{"formula": "fcc Al grain boundary (Σ11, asymmetric tilt, planes (77-1)/(-5-57), rotation axis [1-10])", "xc": "RPBE", "remark": "not checked against measurements", "work of separation [J m⁻²]": 1.29}
{"formula": "gas-phase reaction Hacac → CH3C(OH)CHCO + CH3", "case": "Hacac: acetylacetone (enol)", "xc": "a collision-limit estimate on ωB97M(2)//PBE0-D3(BJ) with Lindemann falloff", "remark": "not checked against measurements", "decadic logarithm of the maximum rate coefficient in s⁻¹ at 300 °C in 100 Pa of N2": -15.9}
{"formula": "the aqueous cleavage of the Ge-O bond of Ge(OH)3-OGe(OH)3 (a cluster model of GeO2) by HF2⁻ with NH4⁺", "case": "3 further explicit waters, etchant at 1 mol/L, its parts already together, associative path", "xc": "ωB97M-V/C-PCM//B3LYP-D4", "remark": "this method missed its lab check", "Gibbs energy of activation at 25 °C taken as the largest increase from the reactants or any preceding minimum [kJ mol⁻¹]": 21.0, "log10 of the reaction rate per bond in 1/s from the Eyring equation at 25 °C with the preassociated etchant complex at 1 M": 9.1}
{"formula": "Ge-substituted perovskite CaTiO3 (1 Ge on Ti sites per 8 formula units)", "case": "space group P-1, zero stress", "xc": "DD-PBE0 on r2SCAN+rVV10 geometries", "remark": "not checked against measurements", "calculated energy gap [eV]": 4.01}
{"formula": "Cu", "sg": "Fm-3m, #225", "case": "substitutional Ta-Cl pair (both on Cu sites), 108-site supercell, 4.01 Å apart, on lattice sites 3.57 Å apart, sharing no host neighbours", "xc": "r2SCAN meta-GGA", "closest Cl-Cu contact [Å]": 2.39, "displacement of Cl from the ideal lattice site [Å]": 0.40}
{"formula": "adsorbed Al(CH3CH(CH2)CH3)(CH3) on γ-TiAl(110) with Al termination", "xc": "rev-vdW-DF2", "remark": "some starts fell apart, so it may be short-lived", "shortest Al(adsorbate)–Al(surface) bond length [Å]": 2.58, "minimum bond length from adsorbed-species aluminum to surface titanium [Å]": 2.66, "minimum bond length from adsorbed-species carbon to surface aluminum [Å]": 2.15, "longest Al-C bond length in the adsorbate [Å]": 2.30, "C–C bond length in the adsorbate [Å]": 1.53}
{"formula": "polar orthorhombic (Pca21) ZrO2 with Ge on 6.25% of the cation sites", "case": "stress-free, one quasi-random Zr30Ge2O64 cell, uniform polarization reversal through the tetragonal structure", "xc": "DFT-LDA", "remark": "not checked against measurements", "energy barrier for polarization reversal [meV per formula unit]": 22.0, "energy of the switched state relative to the initial state, with the dopant sites unchanged [meV per formula unit]": 9.4, "spontaneous polarization Ps (half the switched charge along c) [μC/cm²]": 48.0}
{"formula": "α-quartz SiO2", "case": "substitutional C on the Si site next to substitutional B on the Si site, charge 0, spin 1/2, about C1 symmetry, nucleus: C with 3 O at 1.20 to 1.34 Å, part of the defect, 2.6 Å from the atom with the most spin", "xc": "PBEsol on HSE06 geometries", "isotropic HFCC for ¹³C [MHz]": -1.15, "dipolar ¹³C hyperfine coupling constant T (A∥ = a_iso + 2T) [MHz]": 0.80, "Voronoi atomic spin population ρ [electrons]": 0.000}
{"formula": "amorphous InGaZnO4 of low density (5.53 g/cm³)", "case": "O atom (bonded to 2 In, 1 Ga and 1 Zn; to 1 Ga and 2 Zn without the defect; 2.58 Å from the defect) at interstitial H (charge -1; as H on metal; nearest metals Ga at 1.7 Å, Zn at 1.8 Å, Zn at 2.1 Å, Zn at 3.3 Å and Ga at 3.7 Å)", "xc": "r2SCAN meta-GGA", "remark": "not checked against measurements; a learned potential made the glass; usually not the lowest form at this charge; includes a lasting rearrangement of the glass; without the cell's charged background, about 0.2 eV higher per unit of positive charge; with the core hole its sign may differ", "O 1s XPS binding energy shift (initial-state approximation) referenced to the mean of all O sites in the defect-free film [eV]": 0.09, "ΔEB(O 1s, initial state) with respect to the same site in the defect-free cell [eV]": 0.00}
{"formula": "heavily doped InGaZnO4 (R3m) in which 1.4×10²¹ antimony atoms per cm³ replace 11.1% of the zinc atoms", "case": "periodically doped crystal, Ga and Zn segregated by layer, neutral dopants, cell held at the pristine r2SCAN size and shape, no spin-orbit interaction", "xc": "LAK on r2SCAN geometries", "remark": "not checked against measurements", "calculated mean energy of the Sb s level in the gap (above the valence band edge) [eV]": 1.43, "calculated bottom of the Sb s level in the gap (above the valence band edge) [eV]": 1.06, "calculated top of the Sb s level in the gap (above the valence band edge) [eV]": 1.51, "filling of the Sb s level in the gap [%]": 100, "share on Sb of the Sb s level in the gap [%]": 30}
{"formula": "amorphous TiO2 with 4.1 OH per nm²", "case": "reaction HfCp(OMe)3 → Hf(C5H5)(OMe)2* + OMe* (HfCp(OMe)3 = (cyclopentadienyl)trimethoxohafnium), 1.46 nm² cell", "xc": "rev-vdW-DF2//r2SCAN+rVV10", "remark": "r2SCAN+rVV10 missed its lab check on barriers; one patch of a glass that a learned potential made; the saddle may be that of another motion", "surface reaction barrier starting from the adsorbed state [eV]": 0.55, "ETS − E(separated reactants) [eV]": -1.31}
{"formula": "amorphous indium gallium zinc oxide with an atomic ratio of In:Ga:Zn = 1:1:4", "case": "In atom (bonded to 6 O; 3.30 Å from the defect) at interstitial H (charge +1; as a hydroxyl; nearest metals Zn at 2.5 Å, In at 2.6 Å, Ga at 2.7 Å, In at 2.8 Å and Zn at 2.9 Å)", "xc": "r2SCAN meta-GGA", "remark": "not checked against measurements; a learned potential made the glass; without the cell's charged background, about 0.2 eV higher per unit of positive charge; with the core hole its sign may differ", "In 1s XPS binding energy shift (initial-state approximation) referenced to the mean of all In sites in the defect-free film [eV]": -0.05, "ΔEB(In 1s, initial state) with respect to the same site in the defect-free cell [eV]": 0.07}
{"formula": "H-covered Si(001)-2×1, with one C atom as the first atom's partner in its dimer", "case": "reaction H* + H* → H2(g) (recombinative desorption) at neighbouring atoms of two dimers in one row (Si-H and Si-H), 2.36 nm² cell", "xc": "r2SCAN+rVV10", "R(H-H) in the transition-state geometry, new bond [Å]": 0.80, "TS bond length of the shorter of the two Si–H bonds that are cleaved [Å]": 2.31, "TS bond length of the longer of the two Si–H bonds that are cleaved [Å]": 2.32, "lower limit of the transition-state imaginary frequency [1/cm]": 285}
{"formula": "gas-phase dissociative ionization e⁻ + CoMe(CO) → Co(CO)⁺ + CH3 + 2 e⁻", "xc": "B2GP-PLYP-D3(BJ)//ωB97X-D3(BJ)", "remark": "not checked against measurements", "Eth (thermochemical, 0 K) [eV]": 9.66}
{"formula": "Fe in place of Ti paired with a vacancy of O at the 180° domain wall on (100) in tetragonal PbTiO3", "case": "with a and b clamped to SrTiO3, charge +1, defect at (0.5, 0.5, 0.5) and (0.5, 0, 0.5) of the non-polar parent's cell, one defect per 65 Å² of wall, wall moving held flat", "xc": "LDA on r2SCAN+rVV10 geometries", "remark": "not checked against measurements; may not be converged with the cell's length", "Eb of the pristine domain wall (same wall area) [eV]": 0.360}
{"formula": "Ru thermal ALD on a substrate of Ru(0001) (pulse sequence: Ru(1,5-COD)(CO)3, O2, H2)", "case": "doses: 10 Pa for 2 s then 100 Pa for 10 s then 100 Pa for 10 s, with 5 s purges, cod: 1,5-cyclooctadiene", "xc": "a mean-field microkinetic model on rev-vdW-DF2 (worse than guessing on published processes)", "remark": "this model missed its lab check; the model has no sink for the precursor's carbon, so any that stays limits growth; no sign that the precursor is stable; rests on which adsorbates are assumed to crowd each other; the precursor may go on decomposing, so the real window may end far lower; the film may be impure", "maximum deposition temperature within the ALD window, scanned from 50 to 400 °C [°C]": 400}